[optB88-vdW//rev-vdW-DF2] splitting of surface-bound SiH₂F into surface-bound SiH₂ and one fluorine adatom on the silicon/titanium-terminated (131) face of C54 TiSi₂ (a-axis shortest, c-axis longest) (remark: the same calculation in rev-vdW-DF2 missed its lab check): forward activation barrier from the adsorbed reactant = 0.03 eV
[DFT (r2SCAN)] carbon [Fd3̄m], ordered alloy with Sn substituting for 1 of 16 C atoms, neutral C₁₅Sn supercell, space group F4̄3m, uniaxial tension along [111], all other stress components relaxed: strain energy at 6.2% tensile strain = 30.9 meV per atom, strain energy at 7.5% tensile strain = 38.2 meV per atom
[a collision-limit estimate on r²SCAN-D4//PBE0-D3(BJ)] gas-phase reaction PH2Me → PH2 + Me (remark: not checked against measurements): upper-bound log10 k(p→∞) at 200 °C, with k in s⁻¹ = -12.4, upper-bound log10 k(p→∞) at 300 °C, with k in s⁻¹ = -7.1, upper-bound log10 k(p→∞) at 400 °C, with k in s⁻¹ = -3.4
[RPBE on rescaled r²SCAN geometries] purple plague [Fm3̄m], hydrogen trapped by the aluminum vacancy (remark: not checked against measurements): common logarithm of the vacancy content per matrix atom that puts half of the H in H–vacancy complexes at 100 °C = -9.6, common logarithm of the vacancy content per matrix atom that puts half of the H in H–vacancy complexes at 400 °C = -5.3, common logarithm of the vacancy content per matrix atom that puts half of the H in H–vacancy complexes at 800 °C = -3.3